According to ωB97M-V/SMD//B3LYP-D4, the aqueous cleavage of the Si-O bond of Si(CH(CH3)2)(OH)2-OSiH3 (a cluster model of a low-k film or a silane's monolayer) by F⁻ (3 extra explicit H2O, [etchant] = 1 M, associative pathway) (remark: this method missed its lab check) has an electronic energy of the reactant complex relative to the separated reactants of -59.1 kJ/mol, an electronic energy of the first transition state relative to the separated reactants (Si-F forms) of -25.3 kJ/mol, an electronic energy of the intermediate relative to the separated reactants (adduct) of -37.6 kJ/mol, an electronic energy of the second transition state relative to the separated reactants (Si-O breaks) of -13.9 kJ/mol and an electronic energy of the product complex relative to the separated reactants of -35.9 kJ/mol.
According to ωB97M-V/SMD//B3LYP-D4, the aqueous cleavage of the Si-H bond of Si(SiH3)3-H (a cluster model of silicon) by HF2⁻ with NH4⁺ (3 extra explicit H2O, [preassociated etchant] = 1 M, associative mechanism) (remark: this method missed its lab check) has an electronic energy of the reactant complex relative to the separated reactants of -24.0 kJ/mol, an electronic energy of the first transition state relative to the separated reactants (Si-F forms) of 30.6 kJ/mol, an electronic energy of the intermediate relative to the separated reactants (adduct) of 17.6 kJ/mol, an electronic energy of the second transition state relative to the separated reactants (Si-H breaks and H transfer) of 41.7 kJ/mol and an electronic energy of the product complex relative to the separated reactants of -66.3 kJ/mol.
According to ωB97M-V/SMD//B3LYP-D4, HF attack on Ge(OH)3-H with Ge–H cleavage in water (3 extra explicit H2O, [etchant] = 1 M, associative pathway) (remark: this method missed its lab check) has an electronic energy of the reactant complex relative to the separated reactants of -38.1 kJ/mol, an electronic energy of the first transition state relative to the separated reactants (Ge-F forms and 2 H transfers) of -14.3 kJ/mol, an electronic energy of the intermediate relative to the separated reactants (adduct) of -25.0 kJ/mol, an electronic energy of the second transition state relative to the separated reactants (Ge-H breaks and H transfer) of 66.9 kJ/mol and an electronic energy of the product complex relative to the separated reactants of -44.9 kJ/mol.
At the ωB97M-V/SMD//B3LYP-D4 level, Si–Si bond cleavage by water in the presence of aqueous F⁻ in the Si model cluster SiH2(SiH3)-SiH3 (3 extra explicit H2O, [etchant] = 1 M, direct route, no adduct) (remark: this method missed its lab check) shows an electronic energy of the reactant complex relative to the separated reactants of -22.5 kJ/mol, an electronic energy of the intermediate relative to the separated reactants (with the bond broken and a new group on the center) of 47.0 kJ/mol, an electronic energy of the second transition state relative to the separated reactants (H transfer) of 62.7 kJ/mol and an electronic energy of the product complex relative to the separated reactants of -91.5 kJ/mol.
At the ωB97M-V/SMD//B3LYP-D4 level, the aqueous cleavage of the B-N bond of B(OH)2-NHSiH3 (a cluster model of SiBN) by OH⁻ (3 further explicit waters, etchant at 1 mol/L, associative path) (remark: this method missed its lab check) shows an electronic energy of the reactant complex relative to the separated reactants of -61.0 kJ/mol, an electronic energy of the first transition state relative to the separated reactants (B-O forms and H transfer) of -3.5 kJ/mol, an electronic energy of the first intermediate relative to the separated reactants (adduct) of -60.4 kJ/mol, an electronic energy of the second transition state relative to the separated reactants (H transfer) of -31.1 kJ/mol, an electronic energy of the second intermediate relative to the separated reactants (adduct) of -40.8 kJ/mol and an electronic energy of the third transition state relative to the separated reactants (B-N breaks) of -34.3 kJ/mol.
At the ωB97M-V/SMD//B3LYP-D4 level, the aqueous cleavage of the Hf-O bond of Hf(OH)3-OAl(OH)2(H2O) (a cluster model of doped or mixed HfO2) by OH⁻ (3 further explicit waters, etchant at 1 mol/L, hydrolysis) (remark: this method missed its lab check; includes the metal's uptake of water; the metal may hold too few waters; forms with a further bridge, which can be much lower, were left out) shows an electronic energy of the reactant complex relative to the separated reactants of -198.9 kJ/mol, an electronic energy of the transition state relative to the separated reactants (Hf-O breaks) of -152.7 kJ/mol and an electronic energy of the product complex relative to the separated reactants of -181.2 kJ/mol.
According to ωB97M-V/SMD//B3LYP-D4, the wet-etch step in which H2SO4 in water breaks the Zr-O bond of the ZrO2 cluster model Zr(OH)3-OZr(OH)3 (with 3 extra waters treated explicitly, 1 mol L⁻¹ preassembled etchant, metal first coordinates the incoming group) (remark: this method missed its lab check; includes the metal's uptake of water; the metal may hold too few waters; forms with a further bridge, which can be much lower, were left out) has an electronic energy of the reactant complex relative to the separated reactants of -201.3 kJ/mol, an electronic energy of the first transition state relative to the separated reactants (Zr-O forms) of -186.8 kJ/mol, an electronic energy of the first intermediate relative to the separated reactants (with the bond whole and a new group other than water on the metal) of -244.6 kJ/mol, an electronic energy of the second transition state relative to the separated reactants (H transfer) of -198.1 kJ/mol, an electronic energy of the second intermediate relative to the separated reactants (with the bond whole and a new group other than water on the metal) of -211.9 kJ/mol and an electronic energy of the third transition state relative to the separated reactants (Zr-O breaks) of -188.3 kJ/mol.
According to ωB97M-V/SMD//B3LYP-D4, the aqueous oxidation of the Si-Si bond of SiH3-SiH3 (a cluster model of silicon) by H2O2 with HCl (microsolvated by 3 additional waters, 1 M etchant with its components preassociated, oxidation in a single step) (remark: this method missed its lab check) has an electronic energy of the reactant complex relative to the separated reactants of -12.1 kJ/mol, an electronic energy of the transition state relative to the separated reactants (2 Si-O bonds form, Si-Si breaks, O-O breaks and H transfer) of 96.8 kJ/mol and an electronic energy of the product complex relative to the separated reactants of -532.6 kJ/mol.
According to ωB97M-V/SMD//B3LYP-D4, the aqueous oxidation of the Si-Si bond of SiH(OH)2-SiH3 (a cluster model of silicon) by H2O2 (3 further explicit waters, etchant at 1 mol/L, multistep oxidation) (remark: this method missed its lab check) has an electronic energy of the reactant complex relative to the separated reactants of -44.4 kJ/mol, an electronic energy of the first transition state relative to the separated reactants (Si-O forms and 3 H transfers) of 28.7 kJ/mol, an electronic energy of the intermediate relative to the separated reactants (adduct) of -11.3 kJ/mol, an electronic energy of the second transition state relative to the separated reactants (Si-O forms, Si-Si breaks, O-O breaks and 2 H transfers) of 40.4 kJ/mol and an electronic energy of the product complex relative to the separated reactants of -602.0 kJ/mol.
At the ωB97M-V/SMD//B3LYP-D4 level, Si–Si scission by aqueous NH4⁺/HF2⁻ in Si(SiH3)(OH)2-SiH3 (Si cluster model) (3 extra explicit H2O, [preassociated etchant] = 1 M, associative mechanism) (remark: this method missed its lab check) shows an electronic energy of the reactant complex relative to the separated reactants of -45.9 kJ/mol, an electronic energy of the first transition state relative to the separated reactants (Si-F forms) of -13.6 kJ/mol, an electronic energy of the intermediate relative to the separated reactants (adduct) of -29.6 kJ/mol, an electronic energy of the second transition state relative to the separated reactants (Si-Si breaks and H transfer) of -0.1 kJ/mol and an electronic energy of the product complex relative to the separated reactants of -165.1 kJ/mol.
At the ωB97M-V/SMD//B3LYP-D4 level, the aqueous cleavage of the Ga-N bond of [Ga(OH)3-NH2]⁻ (a cluster model of GaN in an alkali) by HF (3 further explicit waters, etchant at 1 mol/L, a path on which the metal first binds the new group) (remark: this method missed its lab check; includes the metal's uptake of water; the metal may hold too few waters) shows an electronic energy of the reactant complex relative to the separated reactants of -132.9 kJ/mol, an electronic energy of the first transition state relative to the separated reactants (Ga-F forms) of -122.2 kJ/mol, an electronic energy of the intermediate relative to the separated reactants (with the bond whole and a new group other than water on the metal) of -151.3 kJ/mol, an electronic energy of the second transition state relative to the separated reactants (Ga-N breaks) of -118.1 kJ/mol and an electronic energy of the product complex relative to the separated reactants of -124.5 kJ/mol.
According to ωB97M-V/SMD//B3LYP-D4, the aqueous oxidation of the Si-Si bond of Si(SiH3)(OH)2-SiH3 (a cluster model of silicon) by H2O2 with H3O⁺ (3 extra waters included explicitly, relative to the preassociated etchant at 1 M, multistep oxidation path) (remark: this method missed its lab check) has an electronic energy of the reactant complex relative to the separated reactants of -50.7 kJ/mol, an electronic energy of the first transition state relative to the separated reactants (Si-O forms and H transfer) of -0.7 kJ/mol, an electronic energy of the intermediate relative to the separated reactants (adduct) of -3.4 kJ/mol, an electronic energy of the second transition state relative to the separated reactants (Si-O forms, Si-Si breaks, O-O breaks and 3 H transfers) of 32.2 kJ/mol and an electronic energy of the product complex relative to the separated reactants of -597.2 kJ/mol.
According to ωB97M-V/SMD//B3LYP-D4, the rupture of the Si–N linkage of the Si(NH2)2-NH moiety in a ring-shaped silicon nitride model cluster, Si(NH2)2NH(SiH2NH), by the HF2⁻ ion in water (3 extra explicit H2O, [etchant] = 1 M, associative pathway) (remark: this method missed its lab check) has an electronic energy of the reactant complex relative to the separated reactants of -38.7 kJ/mol, an electronic energy of the first transition state relative to the separated reactants (Si-F forms) of -21.7 kJ/mol, an electronic energy of the first intermediate relative to the separated reactants (adduct) of -102.9 kJ/mol, an electronic energy of the second intermediate relative to the separated reactants (adduct) of -117.5 kJ/mol, an electronic energy of the second transition state relative to the separated reactants (Si-N breaks) of -117.6 kJ/mol and an electronic energy of the product complex relative to the separated reactants of -195.5 kJ/mol.
According to ωB97M-V/SMD//B3LYP-D4, the wet-etch step in which HF in water breaks the Si-O bond of the SiO2 cluster model Si(OH)2F-OSiH3 (no further explicit waters, etchant at 1 mol/L, associative path) (remark: this method missed its lab check) has an electronic energy of the reactant complex relative to the separated reactants of -25.0 kJ/mol, an electronic energy of the first transition state relative to the separated reactants (Si-F forms and H transfer) of 47.4 kJ/mol, an electronic energy of the first intermediate relative to the separated reactants (adduct) of -46.3 kJ/mol, an electronic energy of the second transition state relative to the separated reactants (H transfer) of 57.3 kJ/mol, an electronic energy of the second intermediate relative to the separated reactants (adduct) of -27.7 kJ/mol and an electronic energy of the product complex relative to the separated reactants of -40.3 kJ/mol.
According to ωB97M-V/SMD//B3LYP-D4, the HF-assisted hydrolysis of the Si–F bond in Si(OH)F2-F in aqueous solution (3 extra explicit H2O, [etchant] = 1 M, associative pathway) (remark: this method missed its lab check) has an electronic energy of the reactant complex relative to the separated reactants of -24.8 kJ/mol, an electronic energy of the first transition state relative to the separated reactants (Si-O forms) of -33.6 kJ/mol, an electronic energy of the first intermediate relative to the separated reactants (adduct) of -55.1 kJ/mol, an electronic energy of the second transition state relative to the separated reactants (H transfer) of -42.1 kJ/mol, an electronic energy of the second intermediate relative to the separated reactants (adduct) of -53.8 kJ/mol and an electronic energy of the third transition state relative to the separated reactants (Si-F breaks and 3 H transfers) of -9.5 kJ/mol.
According to ωB97M-V/SMD//B3LYP-D4, the aqueous cleavage of the Ge-Ge bond of Ge(GeH3)(OH)2-GeH3 (a cluster model of germanium) by F⁻ with NH4⁺ (3 extra explicit H2O, [preassociated etchant] = 1 M, associative mechanism) (remark: this method missed its lab check) has an electronic energy of the reactant complex relative to the separated reactants of -51.8 kJ/mol, an electronic energy of the first transition state relative to the separated reactants (Ge-F forms) of -18.4 kJ/mol, an electronic energy of the first intermediate relative to the separated reactants (adduct) of -30.6 kJ/mol, an electronic energy of the second transition state relative to the separated reactants (Ge-Ge breaks) of 42.5 kJ/mol, an electronic energy of the second intermediate relative to the separated reactants (with the bond broken and a new group on the center) of 36.6 kJ/mol and an electronic energy of the third transition state relative to the separated reactants (H transfer) of 67.0 kJ/mol.
According to ωB97M-V/SMD//B3LYP-D4, H3O⁺-assisted Si–O bond scission of Si(OH)F2-OH by aqueous HF (3 extra explicit H2O, [preassociated etchant] = 1 M, associative mechanism) (remark: this method missed its lab check) has an electronic energy of the reactant complex relative to the separated reactants of -36.6 kJ/mol, an electronic energy of the first transition state relative to the separated reactants (Si-F forms) of -21.6 kJ/mol, an electronic energy of the first intermediate relative to the separated reactants (adduct) of -60.2 kJ/mol, an electronic energy of the second transition state relative to the separated reactants (H transfer) of -45.8 kJ/mol, an electronic energy of the second intermediate relative to the separated reactants (adduct) of -68.5 kJ/mol and an electronic energy of the third transition state relative to the separated reactants (Si-O breaks) of -49.8 kJ/mol.
At the ωB97M-V/SMD//B3LYP-D4 level, bond-breaking attack by two HF on the Si–C bond of the low-k SiOCH model cluster Si(OSiH3)3–CH3 in water (3 extra explicit H2O, [preassociated etchant] = 1 M, associative mechanism) (remark: this method missed its lab check) shows an electronic energy of the reactant complex relative to the separated reactants of -28.7 kJ/mol, an electronic energy of the first transition state relative to the separated reactants (Si-F forms and H transfer) of 6.0 kJ/mol, an electronic energy of the intermediate relative to the separated reactants (adduct) of -7.5 kJ/mol, an electronic energy of the second transition state relative to the separated reactants (Si-C breaks and 2 H transfers) of 102.3 kJ/mol and an electronic energy of the product complex relative to the separated reactants of -131.5 kJ/mol.
At the ωB97M-V/SMD//B3LYP-D4 level, the aqueous cleavage of the Sn-O bond of Sn(OH)3-OSn(OH)2CH3 (a cluster model of a tin-oxo resist) by acid hydrolysis with H3O⁺ (3 further explicit waters, etchant at 1 mol/L, hydrolysis) (remark: this method missed its lab check; includes the metal's uptake of water; the metal may hold too few waters; forms with a further bridge, which can be much lower, were left out) shows an electronic energy of the reactant complex relative to the separated reactants of -148.6 kJ/mol, an electronic energy of the transition state relative to the separated reactants (Sn-O breaks) of -86.1 kJ/mol and an electronic energy of the product complex relative to the separated reactants of -122.9 kJ/mol.
According to ωB97M-V/SMD//B3LYP-D4, OH⁻-mediated Si–Ge bond breaking with N(CH3)4⁺ participation in the SiGe model compound Si(GeH3)(OH)2-GeH3 in water (3 extra explicit H2O, [preassociated etchant] = 1 M, associative mechanism) (remark: this method missed its lab check) has an electronic energy of the reactant complex relative to the separated reactants of -89.1 kJ/mol, an electronic energy of the first transition state relative to the separated reactants (Si-O forms) of -47.4 kJ/mol, an electronic energy of the first intermediate relative to the separated reactants (adduct) of -85.2 kJ/mol, an electronic energy of the second transition state relative to the separated reactants (Si-Ge breaks) of -79.6 kJ/mol, an electronic energy of the second intermediate relative to the separated reactants (with the bond broken and a new group on the center) of -119.8 kJ/mol and an electronic energy of the third transition state relative to the separated reactants (H transfer) of -91.5 kJ/mol.
According to ωB97M-V/SMD//B3LYP-D4, the Si–H bond-breaking reaction of Si(SiH3)3–H, a cluster model for Si, with F⁻(aq) (3 extra explicit H2O, [etchant] = 1 M, direct route, no adduct) (remark: this method missed its lab check) has an electronic energy of the reactant complex relative to the separated reactants of -32.9 kJ/mol, an electronic energy of the transition state relative to the separated reactants (Si-F forms, Si-H breaks and H transfer) of 83.6 kJ/mol and an electronic energy of the product complex relative to the separated reactants of -39.3 kJ/mol.
According to ωB97M-V/SMD//B3LYP-D4, Si–H bond oxidation in SiHF2-H by aqueous H2O2 (stepwise oxidation mechanism, 3 additional explicit waters, etchant concentration 1 mol/L) (remark: this method missed its lab check) has an electronic energy of the reactant complex relative to the separated reactants of -26.0 kJ/mol, an electronic energy of the first transition state relative to the separated reactants (Si-O forms and H transfer) of -8.9 kJ/mol, an electronic energy of the intermediate relative to the separated reactants (adduct) of -19.5 kJ/mol, an electronic energy of the second transition state relative to the separated reactants (Si-O forms, H-O forms, Si-H breaks, O-O breaks and H transfer) of 39.4 kJ/mol and an electronic energy of the product complex relative to the separated reactants of -489.4 kJ/mol.
According to ωB97M-V/SMD//B3LYP-D4, the aqueous cleavage of the Si-N bond of SiCl(OH)2-NHSiH3 (a cluster model of nitride with leftover Cl) by water (helped by H3PO4) (3 further explicit waters, etchant at 1 mol/L, associative path) (remark: this method missed its lab check) has an electronic energy of the reactant complex relative to the separated reactants of -49.2 kJ/mol, an electronic energy of the first transition state relative to the separated reactants (Si-O forms) of -27.0 kJ/mol, an electronic energy of the first intermediate relative to the separated reactants (adduct) of -37.7 kJ/mol, an electronic energy of the second transition state relative to the separated reactants (2 H transfers) of -15.7 kJ/mol, an electronic energy of the second intermediate relative to the separated reactants (adduct) of -77.0 kJ/mol and an electronic energy of the third transition state relative to the separated reactants (Si-N breaks) of -46.8 kJ/mol.
At the ωB97M-V/SMD//B3LYP-D4 level, the aqueous cleavage of the Si-N bond of Si(NH2)3-N(SiH3)2 (a cluster model of silicon nitride) by HO2⁻ (keeping its O-O bond) (3 extra explicit H2O, [etchant] = 1 M, associative pathway) (remark: this method missed its lab check) shows an electronic energy of the reactant complex relative to the separated reactants of -42.1 kJ/mol, an electronic energy of the first transition state relative to the separated reactants (Si-O forms) of -22.6 kJ/mol, an electronic energy of the intermediate relative to the separated reactants (adduct) of -43.9 kJ/mol, an electronic energy of the second transition state relative to the separated reactants (Si-N breaks and H transfer) of -0.7 kJ/mol and an electronic energy of the product complex relative to the separated reactants of -87.9 kJ/mol.